Crystal, Symmetry, System, Method, Remark, Result
VCrMnGe, F-43m, "neutral vanadium on the Ge site, cell size N_atoms = 32", GGA-PBEsol, doubtful, electronic density of states near the Fermi level (within about 0.4 eV) 0.686 states/eV per atom; spin polarization near EF -53.01 %; total magnetic moment per cell 14.79 μB; highest spin magnetic moment among all atomic sites 1.305 μB
Ca2Mg3Pd, R-3m, "Zn incorporated on the Mg sublattice, doped with 8.33% zinc", WC, -, electronic density of states near the Fermi level (within about 0.4 eV) 0.632 states/eV per atom
Rh3AuZn4, Pmmm, -, AM05, -, electronic density of states near the Fermi level (within about 0.4 eV) 0.373 states/eV per atom
CaLa4Ag5, P4/mmm, -, r²SCAN, -, electronic density of states near the Fermi level (within about 0.4 eV) 0.871 states/eV per atom
ordered CoSbTe0.5S0.5, P21, -, OFR2, "doubtful: the average over energy may be far from the value at the Fermi level itself, and can even change the other way", electronic density of states near the Fermi level (within about 0.4 eV) 0.293 states/eV per atom
In6As5Sb, P-1, -, r²SCAN+D3(BJ), -, electronic density of states near the Fermi level (within about 0.4 eV) 0.438 states/eV per atom
Pt3Pd3Zn, P63/m, "neutral Pt vacancy defect, cell size N_atoms = 28", HISS, -, electronic density of states near the Fermi level (within about 0.4 eV) 0.771 states/eV per atom
PtNb2S4Se2, C2/m, -, LDA, -, electronic density of states near the Fermi level (within about 0.4 eV) 0.175 states/eV per atom
Y6PdBi2, P31m, "neutral Y vacancy defect (11-fold site), cell size N_atoms = 27", r²SCAN, -, electronic density of states near the Fermi level (within about 0.4 eV) 1.064 states/eV per atom
Ba3OsRu2Rh3P6, F222, -, GGA-PBEsol, -, electronic density of states near the Fermi level (within about 0.4 eV) 0.399 states/eV per atom; arithmetic mean of the Voigt and Reuss shear moduli 56.65 GPa; modulus of elasticity (Hill average) 143.4 GPa; highest Gamma-point phonon wavenumber of the calculated cell 407.4 1/cm; BaRuRhP2–BaOsRhP2 mixing energy (I-4m2 endmembers as reference) -1.468 meV atom⁻¹; Hill-averaged Poisson ratio 0.266
Ir3Ni4, I4/mmm, "Ru incorporated on the Ir sublattice (next to 8 Ir and 4 Ni), on 1 of 15 sublattice sites", GGA-PBEsol, -, electronic density of states near the Fermi level (within about 0.4 eV) 1.531 states/eV per atom
Hf3Rh2PdAl3, P31m, -, HSE06, -, electronic density of states near the Fermi level (within about 0.4 eV) 0.356 states/eV per atom